DFT results

Q: What does r2SCAN + Boltzmann transport with a constant mean free path give for Sc2RuSi2 in No. 12 (structure optimized with r2SCAN, axes chosen so that a > c > b) (remark: not checked against measurements)?
A: The orbital contribution to the transverse MR ratio (3-axis avg., B·λ = 100 T·nm) is 1.6 %, the orbital contribution to the transverse MR ratio (3-axis avg., B·λ = 1000 T·nm) is 52 %, the ordinary (orbital) longitudinal magnetoresistance averaged over three axes at a field–mean-free-path product of 100 T nm is 0.81 % and the ordinary (orbital) longitudinal magnetoresistance averaged over three axes at a field–mean-free-path product of 1000 T nm is 20 %.

Task: estimate the HSE06-D3(BJ)//r2SCAN+rVV10 result for the reaction H2(g) + Br* → H* + HBr(g) (exchange with a surface group; the two bonds swap partners) at a surface Si atom on Br-terminated Si(111) (in-plane supercell area 1.15 nm²) (remark: not checked against measurements; a higher saddle may lie on the way).
Answer: forward reaction barrier from the adsorbed state 1.47 eV, transition state energy with respect to the isolated reactants 2.24 eV, reverse barrier from the adsorbed products 1.76 eV and overall energy barrier including desorption (largest rise from any state to a later one) 2.24 eV

Q: What does ωB97M-V//ωB97X-D3(BJ) give for gaseous GeMeI (name: iodo(methyl)germanium) (remark: not checked against measurements; probably a little low, as the bonds to iodine come out too short)?
A: The EA_vert is 1.05 eV and the VDE (anion) is 1.35 eV.

Task: estimate the r2SCAN molecular dynamics result for one impact of a neutral 25 eV Ar atom on Mo(110), with half a layer of O in threefold hollows (2×1) (incident along the normal, aimed at a point 0.1 Å from the highest Mo atom, on a line that passes 1.77 Å from O 1.1 Å above the top and 1.78 Å from O 1.1 Å above the top, slab at 0 K, depths below the host's highest atom, negative above it) (remark: one trajectory, not a mean).
Answer: slab kinetic energy at 1.2 fs 0.00 eV, slab kinetic energy at 7.1 fs 0.00 eV, slab kinetic energy at 13 fs 0.01 eV, slab kinetic energy at 19.1 fs 0.19 eV, slab kinetic energy at 27.8 fs 3.23 eV and slab kinetic energy at 29.3 fs 5.07 eV

Q: What does HSE06 on r2SCAN+rVV10 geometries give for a free-standing (001) film of 6 cation layers cut from tetragonal (P42/nmc) HfO2 (indexed on a 3.6 × 3.6 × 5.2 Å cell, with 2 NH3 taken up on each face per 25 Å² cell) (remark: not checked against measurements; it may have no barrier to the lower form; sensitive to the arrangement of H; only metastable; the k-mesh can miss a band edge)?
A: The E_vac − E_CBM(bulk) averaged over both faces is -0.96 eV.

Task: estimate the DFT-r2SCAN result for the recoil ejection of Cu from the surface of clean Cu(111) surface (kick along the outward normal to the Cu atom, which has 9 Cu-Cu bonds to the surface and is outermost, 0.66 nm² cell at 0 K) (remark: this method missed its lab check on differences between elements' cohesive energies).
Answer: unrelaxed binding energy of Cu (cost of removal as a neutral atom, all atoms fixed) 4.69 eV

Task: estimate the r2SCAN+rVV10 result for GaCl3 on the bare p(2×2)-reconstructed Ge(100) surface with buckled dimers (molecular adsorption, coverage 0.78 nm⁻²).
Answer: deformation energy of the surface 0.67 eV, adsorbate strain energy (distortion/interaction analysis) 2.01 eV, interaction energy of the deformed adsorbate and surface -4.95 eV, nonlocal dispersion contribution to the adsorption energy -0.32 eV, zero-point energy change upon adsorption (ΔZPE) 0.01 eV and maximum adsorbate vibrational wavenumber (harmonic approximation) 425 cm-1

Q: What does DFT-r2SCAN give for diffusion of interstitial O in zinc-blende ZnS in No. 216 (path: the lowest for long-range travel, charge 0) (remark: not checked against measurements)?
A: The lowest principal value of the migration dipole tensor, P_saddle − ⟨P_ground⟩ with the ground state averaged over its orientations (positive when it dilates the lattice) is -1.5 eV, the ΔP_2 (ΔP_1 ≤ ΔP_2 ≤ ΔP_3), principal values of the saddle-point elastic dipole minus the orientation-averaged ground-state dipole, positive = expansive is -0.3 eV and the max. principal value of the migration dipole tensor, transition state minus orientational average of the ground state (> 0 for expansion) is 2.0 eV.

Task: estimate the r2SCAN-D4//ωB97X-D3(BJ) result for gaseous NiBr (name: nickel monobromide) (remark: not checked against measurements; the double hybrid and the other functionals disagree).
Answer: EA_vert 1.61 eV

Task: estimate the transition-state theory on r2SCAN+rVV10 result for the reaction O-[C4H12NSi]* + Mo(NtBu)2(NMe2)2 → O-Mo(NtBu)2(NMe2)* + [C4H12NSi]NMe2 (Mo(NtBu)2(NMe2)2 = bis(tert-butylimido)bis(dimethylamido)molybdenum) at a full inhibitor layer of bis(dimethylamino)dimethylsilane (bound by SiMe2(NMe2)2 + H* → SiC4H12N* + C2H7N; 1.8 per nm²), less one molecule per cell, on amorphous Al2O3 with 7.2 OH/nm² (supercell area 1.11 nm², p_gas = 10 Pa) (remark: not checked against measurements; an unconfirmed saddle; crowded by its periodic images; one patch of a glass that a learned potential made; other bonds change too; the slab has a lower form; with estimated vibrations).
Answer: log10 of the net rate per site in s⁻¹ at 150 °C, ignoring competing reactions -12.6, log10 of the net rate per site in s⁻¹ at 250 °C, ignoring competing reactions -11.7 and log10 of the net rate per site in s⁻¹ at 350 °C, ignoring competing reactions -11.1

Task: estimate the r2SCAN+rVV10 result for a tetragonal BaTiO3(001) thin film (space group P4mm) with iridium (001) top and bottom electrodes shorted together (17 cation planes thick, ending in TiO2, fcc Ir strained to fit the film, abrupt single-domain model) (remark: not checked against measurements; carriers spilled into the film in r2SCAN+rVV10, so barriers and fields reflect a pinned band edge, not the interface).
Answer: ratio of the out-of-plane polarization in the middle of the film to that of the bulk 67 %

Q: What does DFT-r2SCAN give for the (10-13) twin boundary in WC-type TaN (remark: not checked against measurements)?
A: The ideal work of separation is 4.47 J m⁻².